{"formula": "Al(N(CH3)2)(Me-amd) adsorbed on Al/Ir-terminated IrAl(110)", "case": "Me-amd: N,N'-dimethylacetamidinate", "xc": "rev-vdW-DF2", "nearest surface Ir distance from adsorbate Al [angstrom]": 2.44, "shortest aluminum-aluminum bond from adsorbate to surface [angstrom]": 2.83, "nearest surface Al distance from adsorbate N [angstrom]": 2.05, "length of the longest Al-N bond within the adsorbed species [angstrom]": 1.94, "length of the longest C-N bond within the adsorbed species [angstrom]": 1.48, "aluminum–carbon bond length in the adsorbate [angstrom]": 2.35}